Simulation summary

CsRbCl2 in P4/mmm by PBE+D3(BJ) → incompressibility 18 GPa
InGaNAs in #160, pressure: 8 GPa by LDA → N(E) within ~0.2 eV of EF 0.099 states/eV per atom
NbZrSi₂O₈ in #119 by LDA (remark: doubtful) → N(E) within ~0.4 eV of EF 0.254 states/eV per atom
Mg₂SiO₄ in #139 by HSE06@PBE → calculated minimum direct band gap 5.975 eV; vs lab value: Mg2SiO4 (forsterite, Pnma): band gap = 8.8 eV (298 K, approximate value)
Ge₃Si₈C in #8, -3% uniaxial deformation along [100] by r²SCAN → mean atomic volume 20 A^3/atom
WTiO₄ (tungsten titanium oxide) in #65, [010]–[100] shear strain: +4.5% by PBEsol → N(E) within ~0.2 eV of EF 0.585 states/eV per atom, ΔE vs. the undeformed cell 3.187 meV per atom, shear stress σs 2.132 GPa
cubic PbVO₃ in #221 by PBE → mean nearest-neighbour distance 2.109 Å, cell parameter a 3.896 Å, average V-site bond length (6 nearest neighbors) 1.948 Å
Fe₃Ni₃C₂ (iron nickel carbide) in #5, -3% uniaxial deformation along [001] by PBEsol → net magnetization 0.8 μB per atom